- cubic MoF3 (Pm-3m, No. 221): hybrid DFT (HSE06) total magnetic moment per atom 0.0 μB/atom
- GaSiBr3 (P2/m): r2SCAN+rVV10 total magnetic moment per atom 0.0 μB/atom
- tetragonal Cu3VS4 (I-42m, No. 121): r2SCAN+rVV10 total magnetic moment per atom 0.0 μB/atom
- rhombohedral EuBi2O4 (R-3m, No. 166): r2SCAN+rVV10 (remark: the magnetic order is undecided) total magnetic moment per atom 0.0 μB/atom
- MnCrVO5 (C2/c): PBE+U total magnetic moment per atom 0.2 μB/atom
- ZrIn4 (Cmcm): DFT (r2SCAN) total magnetic moment per atom 0.0 μB/atom
- rhombohedral Ba6Cr5SiO16 (R3, No. 146): hybrid DFT (HSE06) total magnetic moment per atom 0.0 μB/atom
- C4H2P2OCl4 (P-421m): r2SCAN+D4 total magnetic moment per atom 0.0 μB/atom
- tetragonal Sc2Te (P4/nmm, No. 129): DFT (PBE) total magnetic moment per atom 0.0 μB/atom
- monoclinic FeSbO2F4 (Cc, No. 9): r2SCAN+U total magnetic moment per atom 0.0 μB/atom
- orthorhombic Ba2BeP2 (Pmmn, No. 59): r2SCAN+rVV10 total magnetic moment per atom 0.0 μB/atom
- monoclinic Sr3Sn4O5Se6 (Cm, No. 8): DFT (r2SCAN) total magnetic moment per atom 0.0 μB/atom
- monoclinic MgFeOCl3 (P21/m, No. 11): r2SCAN+U+rVV10 total magnetic moment per atom 0.0 μB/atom
- rhombohedral YCr3(BO3)3 (R32, No. 155): DFT (PBE) total magnetic moment per atom 0.0 μB/atom
- LiTlPo (Pnma): r2SCAN+rVV10 total magnetic moment per atom 0.0 μB/atom
- orthorhombic KNiZrF7 (Cmcm, No. 63): r2SCAN+U (remark: the magnetic order is undecided) total magnetic moment per atom 0.2 μB/atom